Calculated properties

| Formula | Space group | Case | Method | Remark | Mean electron effective mass [electron masses] |
|---|---|---|---|---|---|
| rhombohedral Ba$_{3}$Si$_{2}$GeO$_{9}$ | No. 166 | - | SCAN+rVV10 | - | 0.39 |
| hexagonal dipotassium disulfide | No. 189 | - | DFT (r2SCAN) | - | 0.51 |
| SiBiTe3 | P-31m | sheet, 2 layers | rVV10 | - | 0.11 |
| rhombohedral Y$_{2}$NiZnO$_{6}$ | No. 148 | - | vdW-DF2 | - | 2.39 |
| monoclinic ordered InSbSe$_{0.75}$S$_{0.25}$ | No. 8 | - | rev-vdW-DF2 | - | 0.64 |
| Ag2ZnBr4 | P-42m | - | DFT-PBEsol | - | 0.26 |
| monoclinic CuAg$_{3}$Bi$_{2}$O$_{6}$ | No. 7 | - | hybrid DFT (HSE06) | - | 1.69 |
| monoclinic Sb$_{6}$S$_{4}$Se$_{2}$Te$_{3}$ | No. 8 | - | HSE06+D3(BJ) | - | 0.19 |
| monoclinic ordered BeMg$_{2}$Te$_{1.5}$SeS$_{0.5}$ | No. 8 | - | DFT (r2SCAN) | - | 0.28 |
| triclinic ordered RbGaSe$_{1.5}$S$_{0.5}$ | No. 1 | - | r2SCAN-L | - | 0.30 |
| cubic magnesium methanide | No. 225 | - | hybrid DFT (HSE06) | - | 0.26 |
| rhombohedral Sc$_{2}$CF$_{2}$ | No. 166 | - | vdW-DF2 | - | 0.72 |
| triclinic HgTeCl | No. 2 | - | mBEEF | - | 0.20 |
| monoclinic Na$_{2}$Tl$_{3}$Br$_{5}$ | No. 12 | - | DFT (r2SCAN) | doubtful | 0.47 |
| stannite-type Zn$_{2}$CuGaS$_{4}$ | - | - | hybrid DFT (HSE06) | - | 0.20 |
| trigonal FeC$_{6}$Sn$_{2}$N$_{6}$ | No. 147 | nanosheet, 2-layer-thick film | rVV10 | - | 3.61 |
| monoclinic Li$_{2}$H$_{6}$S$_{3}$O | No. 8 | - | r2SCAN+D3(BJ) | - | 0.61 |
| orthorhombic BaSrHfS$_{4}$ | No. 65 | - | hybrid DFT (HSE06) | doubtful | 0.27 |
| monoclinic Na$_{5}$RuO$_{4}$ | No. 12 | - | DFT (r2SCAN) | doubtful | 4.15 |
| La3Al3Ga2SnO14 | P321 | - | DFT-PBEsol | - | 0.46 |
| rhombohedral ZnInPS | No. 160 | - | DFT (LDA) | - | 0.08 |
| orthorhombic CaZrO3 | Pnma | - | DFT-PBEsol | - | 0.83 |
| CsLaTe2 | R3m | - | r2SCAN+SOC | - | 0.66 |
| orthorhombic Ba$_{3}$TaN$_{3}$ | No. 63 | - | DFT-PBEsol | - | 0.33 |
| rhombohedral ordered Mg$_{0.2}$Cd$_{0.4}$Zn$_{0.4}$Se | No. 160 | - | DFT (LDA) | - | 0.07 |
| Au2SiO3 | Cc | - | DFT (r2SCAN) | - | 0.89 |
| tetragonal ordered InAs$_{0.25}$P$_{0.25}$Sb$_{0.5}$ | No. 82 | - | DFT (r2SCAN) | doubtful: the gap is so narrow that the bands may be inverted | 0.02 |
| tetragonal strontium gallium sulfide | No. 97 | - | HSE12 | - | 0.42 |
| trigonal LiLuTe$_{2}$ | No. 164 | - | hybrid DFT (HSE06) | - | 0.47 |
| monoclinic Na$_{4}$NiPtSe$_{4}$ | No. 8 | - | DFT (LDA) | doubtful: the gap is so narrow that the bands may be inverted | 0.63 |
| monoclinic ordered Ba$_{0.5}$Sr$_{0.25}$Ca$_{0.25}$Se$_{0.5}$S$_{0.5}$ | No. 10 | - | r2SCAN-L | doubtful | 0.46 |
| monoclinic MgPb$_{3}$S$_{3}$Se | No. 8 | - | HISS | - | 0.25 |